We ran PBEsol on r2SCAN geometries on the mean line of the regular Ti atoms inside the electrode in a stack of amorphous Al2O3 between TiN(001) electrodes (remark: one small model of the interface; the stack has a lower, rebuilt form) and found that its standard deviation over atoms of the initial-state Ti 2p shift is 0.02 eV. We ran r2SCAN+rVV10 on the band of the Si-O stretch of OH bonded to Si (mixed with the motion of the slab's own bonds; bend of OH bonded to Si; 6 modes per cell) at the reacting site before the step O-H* + O-MoCl4* → (O)2MoCl3* + HCl (earlier: MoCl5 binds at O-H and loses Cl as HCl) on amorphous SiO2 with 4.1 OH per nm² (1.5 nm² cell) (remark: not checked against measurements; one small patch, and a learned potential made the glass) and found that its infrared intensity (per cell, field normal to the surface) is 520 km/mol. We ran r2SCAN with semicore states on an In atom (bonded to 6 O at 2.09 to 2.39 Å) (the lower in coupling of 2 such) in In-Ga-O in the amorphous phase (In:Ga at. ratio 3:1) (defect-free quenched configuration #2) (remark: such values missed their lab check, which had only other elements; a learned potential made the glass) and found that its quadrupole coupling C_Q of ¹¹⁵In is -237 MHz. We ran r2SCAN-D4/SMD//B3LYP-D4 on the aqueous cleavage of the Si-N bond of Si(OH)3-N(SiH3)2 (a cluster model of silicon nitride) by HO2⁻ (keeping its O-O bond) (microsolvated by 3 extra waters, 1 mol/L etchant, associative route) (remark: this method missed its lab check; the change with temperature is unreliable; ωB97M-V's Si-N barriers are far below those from measured etch rates) and found that its log10 of the Eyring rate per bond in s⁻¹ (80 °C, 1 mol/L of etchant) is 2.7. When the gas-phase reaction WCl5 + Si(OCH3)(OSiH3)3 → W(CH3O)Cl4 + SiCl(OSiH3)3 (second reactant: a molecular model of a methoxy group; surface modeled: silica) is calculated with PW6B95-D3(BJ)//ωB97X-D3(BJ) (remark: not checked against measurements; strong spin-orbit coupling is left out), the activation enthalpy at 298 K (from separated reactants, doublet path) is 9.5 kJ/mol. When a Ga atom (neighbours O at 1.85, 1.89 and 1.93 Å; H at 1.69 and 1.81 Å; nearest metal Ga at 3.15 Å; 1.57 Å from the defect) at an O vacancy holding two H (charge 0; as two H on metals; the missing O was bonded to 3 Ga; nearest metals Ga at 1.6 Å, Ga at 1.8 Å, Ga at 2.7 Å, Ga at 2.8 Å and Ga at 3.4 Å) in Ga2O3 in the amorphous phase is calculated with HSE06 on r2SCAN geometries (remark: such values missed their lab check; a learned potential made the glass), the quadrupole coupling C_Q of ⁷¹Ga is -14.1 MHz and the field-gradient asymmetry η is 0.30. When the gas-phase reaction Fe(dmap)3 → Fe(dmap)2 + dmap (dmap: 1-dimethylamino-2-propoxo) is calculated with r2SCAN-D4//PBE0-D3(BJ) (remark: not checked against measurements; a ground state's spin is unsure), the bond dissociation enthalpy at 298 K is 264.5 kJ/mol. When a surface Si atom (bonded to 3 Si, and to Si of the adsorbate; 0.4 Å below the adsorbate-free surface's top heavy atom; one of 2 alike) beside reacted SiCl2 (split into ClSi (on Si) and Cl (on Si)) on Si(100)-p(2×2) (clean, buckled dimers) (coverage 0.85 × 10¹⁴ cm⁻²) is calculated with r2SCAN on r2SCAN+rVV10 geometries (remark: other products may be lower), the Bader charge of Si (ground state) is -0.04 e and the Bader charge of Si (with the core hole, counting its charge) is -1.08 e. We ran r2SCAN+rVV10 on wurtzite Al0.67Sc0.33N with 8.33% B on the cation sublattice ((0001) film, +1% epitaxial strain, one Al28Sc16B4N48 SQS supercell) (remark: not checked against measurements) and found that its lattice constant a is 3.278 Å and its lattice constant c is 4.856 Å. We ran detailed balance with unit sticking on optB88-vdW//rev-vdW-DF2 on MoI3* on Mo(111) (remark: the same calculation in rev-vdW-DF2 missed its lab check on binding energies) and found that its log10 of the desorption rate constant in s⁻¹ (200 °C) is -68.8, its log10 of the desorption rate constant in s⁻¹ (300 °C) is -53.7 and its log10 of the desorption rate constant in s⁻¹ (400 °C) is -43.0. When the exchange of a host Si atom with a neighboring Si vacancy in LaSi2 [I41/amd] (d = 2.34 Å, Δ(x, y, z) = (0, 0, -0.17) in fractional coordinates) is calculated with r2SCAN + a wind-force scattering model (remark: this method missed its lab check; its sign is often wrong in transition metals), the electron-wind coefficient K, the wind's effective charge times the resistivity (negative if pushed along the electron flow) (current along the jump) is -292 μΩ cm. When Ge on Si's site in Si2N2O [Cmc21] (charge -1, spin 1/2, about C1 symmetry, nucleus: Si with 1 O at 1.64 Å and 3 N at 1.67 to 1.73 Å, 3.01 Å from the atom with the most spin) is calculated with r2SCAN on HSE06 geometries (remark: this charge is never the stable one; the isotropic part lacks core polarization), the isotropic ²⁹Si hyperfine coupling a is 7.24 MHz and the axial ²⁹Si hyperfine coupling b (A∥ = a + 2b) is -1.19 MHz. We ran r2SCAN on an O atom (neighbours In at 2.06 Å (which has 5 O), In at 2.09 Å (5 O), In at 2.13 Å (6 O); 2.43 Å from the defect) at an O vacancy (charge +1; the missing O was bonded to 4 In; nearest metals In at 1.9 Å, In at 2.2 Å, In at 2.3 Å, In at 2.6 Å and In at 3.6 Å) in In2O3 in the amorphous phase (remark: not checked against measurements; a learned potential made the glass; it may ionize in a larger cell; this form is never the stable one in HSE06) and found that its isotropic ¹⁷O hyperfine coupling is -38.0 MHz, its principal ¹⁷O hyperfine value (smallest in size) is -32.4 MHz, its principal ¹⁷O hyperfine value (middle in size) is -32.4 MHz and its principal ¹⁷O hyperfine value (largest in size) is -49.1 MHz. When an isolated Cu adatom at an Zn-alloyed A-type step edge on Cu(111) (Zn in alternate edge sites) is calculated with transition-state theory on RPBE with r2SCAN+rVV10's prefactor (remark: the same calculation in r2SCAN+rVV10 missed its lab check on barriers; the added element's arrangement is assumed; the prefactor is assumed, and may be tenfold off), the rate per path of descending the step by exchange (25 °C) is 1e+08 s⁻¹, the rate per path of descending the step by exchange (100 °C) is 7.6e+08 s⁻¹, the rate per path of descending the step by exchange (250 °C) is 7.2e+09 s⁻¹ and the rate per path of descending the step by exchange (400 °C) is 2.5e+10 s⁻¹. When the reaction in water of the OH⁻ anion with the silicon nitride model compound Si(NH2)F2-NH2 to break the Si–N bond (microsolvated by 3 extra waters, 1 mol/L etchant, associative route) is calculated with ωB97M-V/SMD//B3LYP-D4 (remark: this method missed its lab check; the change with temperature is unreliable; ωB97M-V's Si-N barriers are far below those from measured etch rates), the Gibbs energy barrier at 80 °C (largest rise from the reactants or any minimum reached first) is 52.1 kJ/mol and the log10 of the Eyring rate per bond in s⁻¹ (80 °C, 1 mol/L of etchant) is 5.2. We ran r2SCAN + a Boltzmann size-effect model on LuRu [Pm-3m] (J ∥ [10-1] on (111), single crystal, Fuchs-Sondheimer-type diffuse surfaces with p = 0) (remark: not checked against measurements; its bulk resistivity comes from a calculation that missed its lab check) and found that its thin-film resistivity at 295 K (5 nm thick) is 16.0 μΩ cm, its thin-film resistivity at 295 K (10 nm thick) is 11.6 μΩ cm and its thin-film resistivity at 295 K (20 nm thick) is 9.18 μΩ cm. When an isolated pair of neutral Mg and Te atoms (lowest electronic state found, spin-unrestricted) is calculated with scalar-relativistic r2SCAN (remark: the basis may hold a barely bound electron too tightly), the net number of unpaired spins (0.4 Å apart) is 2. We ran LAK on r2SCAN geometries on an O atom (bonded to 2 In and 2 Ga at 1.80 to 2.30 Å) in In-Ga-O in the amorphous phase (In:Ga at. ratio 2:1) (defect-free quenched configuration #1) (remark: such values missed their lab check; a learned potential made the glass; the sign means little, as η is near 1) and found that its quadrupole coupling C_Q of ¹⁷O is -2.01 MHz. When a Zn atom (bonded to 4 O; 2.28 Å from the defect) at interstitial H (charge +1; as a hydroxyl; nearest metals Ga at 2.3 Å, Zn at 2.3 Å, Ga at 2.4 Å, Ga at 2.6 Å and Zn at 2.8 Å) in Ga-Zn-O in the amorphous phase (Ga:Zn at. ratio 1:1) is calculated with r2SCAN (remark: not checked against measurements; a learned potential made the glass; without the cell's charged background, about 0.2 eV higher per unit of positive charge; with the core hole its sign may differ), the initial-state Zn 1s binding-energy shift (relative to its element's mean in the defect-free film) is -0.02 eV and the initial-state Zn 1s binding-energy shift (relative to the same atom without the defect) is 0.32 eV. We ran transition-state theory on r2SCAN+rVV10 on one Ar atom in a-SiCN:H (39 at.% H, Si36N22C28H54) (at the diffusion bottleneck of one supercell, ring containing 12 Si, 5 C and 7 N, centred 1.4 Å from the nearest atom of the undistorted network, closest approach Ar···H 2.29 Å) (remark: not checked against measurements; the glass is a bond-switching model; uncertain by an order of magnitude or more; a real film may be far more permeable) and found that its log10 of the permeability in mol/(m s Pa) (that cell's, dilute gas, 25 °C) is -43.8, its log10 of the permeability in mol/(m s Pa) (that cell's, dilute gas, 200 °C) is -32.8 and its log10 of the permeability in mol/(m s Pa) (that cell's, dilute gas, 400 °C) is -27.3. We ran B2GP-PLYP-D3(BJ)//ωB97X-D3(BJ) on the gas-phase dissociative ionization e⁻ + MoCl3(PMe3) → MoCl3 + PMe3⁺ + 2 e⁻ (remark: not checked against measurements; a ground state's spin is unsure) and found that its thermochemical threshold energy at 0 K is 9.30 eV. We ran HSE06 on r2SCAN+rVV10 geometries on SrSnO3 in the hexagonal 4H structure (relaxed to zero stress, P31c symmetry) (remark: not checked against measurements; the 4H hexagonal cell's phonons weren't tested) and found that its calculated band gap is 3.93 eV. We ran CCSD(T)//ωB97X-D3(BJ) on gas-phase negative ion formation via e⁻ + YOBr → YBr + O⁻ (remark: not checked against measurements) and found that its thermochemical threshold energy at 0 K is 5.21 eV. When Al(CH3)Br* on W(110) is calculated with r2SCAN+rVV10//rev-vdW-DF2 (remark: the same calculation in rev-vdW-DF2 missed its lab check; a bond is so stretched that an adsorbate may be little more than its pieces; some starts fell apart, so it may be short-lived), the formation energy (against Al(s), HBr(g), CH4(g) and H2(g)) is -2.93 eV.